Simulation summary

formula	symmetry	system	functional	remark	result
tetragonal CaGa2In2	#139	-	PET-OMat-S (machine-learned potential)	doubtful: the cell is unstable against strain in DFT	C11 42.89 GPa; C12 48.60 GPa; C13 34.94 GPa; C33 70.59 GPa; C44 9.19 GPa
TaWS2Se2	Cm	-	PET-MAD-S 1.6 (machine-learned potential)	doubtful: it includes the strain energy of another functional's geometry	enthalpy of formation -0.93 eV/atom
triclinic AsNbO4	#2	free-standing 2D crystal, 1L	HSE06+D3	-	energy of cleavage 0.19 J/m2
rhombohedral Ag2Al4Cu	#160	Sn_Al defect (next to 3 Ag, 6 Al and 3 Cu), 1/16 substitution	r2SCAN	-	lattice parameter along the a axis 2.923 angstrom; lattice parameter c 45.16 angstrom; average distance from the impurity site to the 12 nearest atoms 2.875 angstrom; volumetric strain based on volume per atom 2.473 %
rhombohedral C5TaTi3W	#160	Ta_Ti⁰ defect (site 3 of 3), supercell of 40 atoms	PBEsol	-	DOS within ~0.4 eV of E_F 0.286 states/eV per atom
Sr2NiCuP2	P-6m2	-	PBEsol	-	C33 121.0 GPa; C44 42.54 GPa; isotropic Poisson ratio (VRH) 0.250; v_L (polycrystal) 5.365 km/s; transverse wave speed c_T in a polycrystalline solid 3.098 km/s; Debye characteristic temperature from elastic data 379.2 K
tetragonal PPd4Sb3Sr2	#115	Bi_Sb defect (4-fold site), 1/12 substitution	r2SCAN	-	lattice parameter along the a axis 4.609 angstrom; lattice parameter c 10.54 angstrom; average distance from the impurity site to the 4 nearest atoms 2.675 angstrom; volumetric strain based on volume per atom 0.545 %
orthorhombic CaGa4Ni	#51	(001) facet, slab thickness = 6.8 Å	r2SCAN	-	surface formation energy 0.80 J/m2
rhombohedral CZr3	#166	(11-20) facet, slab thickness = 4.9 Å	PBEsol	-	surface formation energy 2.20 J/m2
tetragonal CaSiN2 (calcium silicon nitride)	#122	(110) facet, slab thickness = 9.2 Å	vdW-DF3-opt1	-	ionization potential (IP) 4.63 eV
orthorhombic CaO3Sr2	#70	Sb_Ca defect, 1/4 substitution	PBEsol	doubtful: two programs disagree under PBEsol	ΔE_sub 5.87 eV
monoclinic Al3As5B2	#8	V_B⁰ defect, relative to the pure elements, supercell of 30 atoms	r2SCAN	-	energy of formation 1.88 eV
lutetium cobalt oxide perovskite	-	(100) facet, slab thickness = 8.1 Å	HSE06	-	ionization potential (IP) 6.80 eV
trigonal Ca2CdO3	#164	(10-10) facet, slab thickness = 11.7 Å	rSCAN	-	ionization potential (IP) 3.58 eV
α′-Ag3In	#221	Ni_Ag defect, x_Ni = 16.7%	HSEsol	-	DOS within ~0.4 eV of E_F 0.284 states/eV per atom
monoclinic Ag5Al7	#6	V_Ag⁰ defect (site 2 of 5), supercell of 24 atoms	LDA	-	DOS within ~0.4 eV of E_F 0.332 states/eV per atom